First-principles data

formula, symmetry, case, theory, V/N [Å³/atom]
Au₄In₃Sb₃, "P3m1, no. 156", -1% isotropic strain within the (0001) plane, r2SCAN, 24